First-principles data

Crystal & Space group & Case & Method & Result \\
\hline
monoclinic TiRu$_3$O$_8$ & P2/m, no. 10 & neutral Ti vacancy, 48-atom cell & HSE06 hybrid DFT & electronic density of states near the Fermi level (within about 0.4 eV) 0.324 states/eV per atom \\
orthorhombic AgCu$_2$AsSe$_4$ & Fmm2, no. 42 & - & r2SCAN+D3(BJ)-ATM & electronic density of states near the Fermi level (within about 0.4 eV) 0.212 states/eV per atom \\
Au3Cu & Pm-3m & Cr substituting for Au, 8.33% Cr & r2SCAN meta-GGA & electronic density of states near the Fermi level (within about 0.4 eV) 0.283 states/eV per atom; near-E$_F$ spin polarization 4.45 %; cell spin magnetic moment 4.295 μB; highest spin magnetic moment among all atomic sites 3.834 μB \\
tetragonal IrCo$_5$Ni & I4mm, no. 107 & - & r2SCAN+rVV10 & electronic density of states near the Fermi level (within about 0.4 eV) 0.928 states/eV per atom; near-E$_F$ spin polarization -53.09 %; highest spin magnetic moment among all atomic sites 2.006 μB \\
NiAs-type AlAs & P6$_3$/mmc, no. 194 & - & SCAN & electronic density of states near the Fermi level (within about 0.4 eV) 0.191 states/eV per atom \\
δ-AuSn & - & - & MS1 & electronic density of states near the Fermi level (within about 0.4 eV) 0.334 states/eV per atom \\
monoclinic Hf$_3$CoGa$_3$ & C2/m, no. 12 & - & r2SCAN+rVV10 & electronic density of states near the Fermi level (within about 0.4 eV) 0.612 states/eV per atom \\
Zr2CoSi & Pmc21 & - & DFT (PBEsol) & electronic density of states near the Fermi level (within about 0.4 eV) 0.932 states/eV per atom \\